When Ni2PdBi4 (space group C2/m) is calculated with DFT-r2SCAN, the Ni 3d electron count per atom (filled states) is 8.9, the band center ε_3d − EF of occupied Ni states is -1.83 eV, the Pd 4d electron count per atom (filled states) is 9.3, the band center ε_4d − EF of occupied Pd states is -3.29 eV, the Bi 6s electron count per atom (filled states) is 1.8 and the band center ε_6s − EF of occupied Bi states is -11.05 eV.
We ran r²SCAN+rVV10 on AlBr3 (space group C2/m) and found that its minimum Al–Br interatomic distance is 2.50 Å.
When C30H18N6O4S12 (space group P-1) is calculated with r²SCAN+rVV10, the calculated E_gap is 0.4 eV.
We ran DFT-HSE06 on MgMn5O8 (space group I-4m2) and found that its largest absolute integrated magnetization in any Mn atomic sphere is 4.04 μ_B.
We ran r²SCAN+U on Cs2Cu2IrO6 (space group R-3m) and found that its real dielectric function ε1(633 nm) is 0.39 and its imaginary part of the relative permittivity at 633 nm is 3.7.
When In2CrTeO8 (space group Cmmm) is calculated with DFT-r2SCAN, the Pugh ratio (K/G) is 2.28, the longitudinal sound velocity is 6.88 km s⁻¹, the speed of sound (transverse waves) is 3.62 km s⁻¹, the average speed of sound is 4.05 km s⁻¹, the θD is 530 K and the minimum lattice thermal conductivity is 1.5 W/m-K.
We ran DFT-r2SCAN on Ta4ZnGeC2 (space group P-6m2) and found that its minimum Ta–C interatomic distance is 2.17 Å, its minimum Ta–Ge interatomic distance is 2.69 Å and its minimum Ta–Zn interatomic distance is 2.83 Å.
When TiRuGe (space group Ima2) is calculated with DFT-r2SCAN, the PDOS(EF) of titanium 3d orbitals per eV per atom of Ti is 0.41, the PDOS(EF) of ruthenium 4d orbitals per eV per atom of Ru is 0.37, the PDOS(EF) of germanium 4s orbitals per eV per atom of Ge is 0.006 and the PDOS(EF) of germanium 4p orbitals per eV per atom of Ge is 0.080.